platinum palladium silicide (PtPdSi2) (Pmn21), (100) surface, 7.1-Å-thick slab | GGA-PBEsol | mean density of states in a window of roughly ±0.4 eV centred on EF 0.413 states/eV per atom
Ge2BiSbTeSe4 (Cm) | AM05 | theoretical energy gap 0.00 eV
FeB-type LaSi(010) surface, 4.0-Å-thick slab | PBE+D3(BJ) | theoretical direct band gap 0.401 eV
PtNiAg2Al6 (Cm), Si substituting for Al (next to 3 Ag, 6 Al, 1 Ni and 1 Pt), 8.33% Si | GGA-PBE | mean density of states in a window of roughly ±0.4 eV centred on EF 0.232 states/eV per atom